{"formula": "BiGaSr", "sg": "Pnma, orthorhombic", "case": "(100) face, 12.5 Å film", "xc": "HISS+SOC", "near-Fermi-level density of states (DOS, window half-width ≈ 0.2 eV) [states/eV per atom]": 0.278}
{"formula": "Hf6MnZn5", "sg": "Immm, orthorhombic", "case": "(001) face, 13.7 Å film", "xc": "HSE06", "calculated E_gap [eV]": 0.00}
{"formula": "2H-tin(IV) sulfide", "sg": "P-3m1, trigonal", "case": "Ge_Sn, 1 in 9", "xc": "rVV10", "substitution energy E_sub [eV]": 0.79}
{"formula": "Sc3Ir2Zn", "sg": "P4/mmm", "case": "(110) surface, 6.7 Å film", "xc": "SG4", "remark": "doubtful: it includes the strain energy of another functional's geometry", "surface formation energy [J/m^2]": 1.77}
{"formula": "MnPd3Pt4", "sg": "I4/mmm, tetragonal", "case": "Pt_Mn^{0}, 32-atom cell", "xc": "r²SCAN", "near-Fermi-level density of states (DOS, window half-width ≈ 0.4 eV) [states/eV per atom]": 1.101, "spin polarization P close to the Fermi level [%]": -5.62, "largest local spin magnetic moment μ_spin [μ_B]": 4.206}
{"formula": "Ge", "sg": "P43212", "xc": "Tersoff (force field)", "B_0 [GPa]": 33, "experiment": "bulk modulus = 76 GPa (Ge-III, st12, pressure derivative fixed at 5, compression)"}
{"formula": "polar orthorhombic zirconium oxide", "case": "(110) face, 3.6 Å film", "xc": "r²SCAN", "electron affinity [eV]": 2.19, "experiment": "ZrO2 (phase not stated): electron affinity = 2.07 eV"}
{"formula": "Ag2MgS4Si", "sg": "I-42m, tetragonal", "case": "V_Mg^{0}, 32-atom cell", "xc": "r²SCAN", "average nearest-neighbor outward relaxation at the defect site [Å]": -0.171, "displacement d_max of the most displaced host atom [Å]": 0.207}
{"formula": "AgAlAu4Mg2", "sg": "R-3m, rhombohedral", "case": "(11-20) face, 11.4 Å film", "xc": "SG4", "calculated E_gap [eV]": 0.00}
{"formula": "Cu8Ni", "sg": "I4/mmm, tetragonal", "case": "(001) face, 5.3 Å film", "xc": "r2SCAN+rVV10", "work function [eV]": 4.79}
{"formula": "GePb2SiSr2", "sg": "Pmn21, orthorhombic", "xc": "r²SCAN", "crystallographic density D_x [g/cm³]": 6.537, "⟨d_NN⟩ [Å]": 3.055, "unit-cell parameter a [Å]": 4.603, "cell parameter along the b axis [Å]": 7.682, "c-axis lattice parameter [Å]": 9.918, "average distance between Si and its 9 nearest neighbours [Å]": 3.243}
{"formula": "RbScGeCl6", "sg": "P312", "case": "(11-20) surface, 10.0 Å film", "xc": "PET-OMat-S+D3(BJ) (machine-learned potential)", "surface formation energy [J/m^2]": 0.24}
{"formula": "AlCu4Ni2", "sg": "R3m, rhombohedral", "case": "Cd_Cu (site 2 of 4), 6.25% Cd", "xc": "r²SCAN", "near-Fermi-level density of states (DOS, window half-width ≈ 0.4 eV) [states/eV per atom]": 0.618, "spin polarization P close to the Fermi level [%]": -27.88, "total spin moment per cell [μ_B]": 1.916, "largest local spin magnetic moment μ_spin [μ_B]": 0.517}
{"formula": "CrO4U", "sg": "P21/c, monoclinic", "case": "(001) face, 10.7 Å film", "xc": "PBEsol+SOC", "largest local spin magnetic moment μ_spin [μ_B]": 2.707, "maximum absolute local orbital moment [μ_B]": 0.887}
{"formula": "CrPdP", "sg": "P-62m", "xc": "r²SCAN", "atomic volume [Å3/atom]": 14.2}
{"formula": "BaWN3", "sg": "P1", "case": "C substituting for N (site 6 of 6), 16.7% C", "xc": "r²SCAN", "total spin moment per cell [μ_B]": 1, "largest local spin magnetic moment μ_spin [μ_B]": 0.122}
{"formula": "CuNiZr4", "sg": "P4/mcc, tetragonal", "xc": "PET-OMat-S (machine-learned potential)", "atomic volume [Å3/atom]": 18.8}
{"formula": "CoNi7", "sg": "P-6m2, hexagonal", "case": "V_Ni^{0} (site 3 of 3), 24-atom cell, Ni-rich", "xc": "MACE-MPA-0 (machine-learned potential)", "formation energy [eV]": 1.56}
{"formula": "CoGaMnRu", "sg": "F-43m, cubic", "case": "Al_Ga, 1 in 8", "xc": "PET-OMat-S (machine-learned potential)", "substitution energy E_sub [eV]": -0.58}
{"formula": "Au4NiZn3", "sg": "P4/mmm, tetragonal", "xc": "PBEsol", "atomic volume [Å3/atom]": 14.8}
{"formula": "Ni3Ge", "sg": "Pmmn", "xc": "r²SCAN", "enthalpy of formation [eV atom⁻¹]": -0.21, "experiment": "Ni3Ge (Pm-3m): formation enthalpy = -117 kJ/mol"}
{"formula": "Rb3LiAg2Bi2", "sg": "Pm", "xc": "HSE06", "atomic volume [Å3/atom]": 37.4}
{"formula": "Ti3GaC", "sg": "Cmmm", "case": "neutral Ti vacancy (site 3 of 3), 30-atom cell", "xc": "PBEsol", "near-Fermi-level density of states (DOS, window half-width ≈ 0.4 eV) [states/eV per atom]": 0.699}
{"formula": "VFe2Pb3", "sg": "Cmmm", "xc": "GAM", "remark": "doubtful: it includes the strain energy of another functional's geometry", "enthalpy of formation [eV atom⁻¹]": 0.60}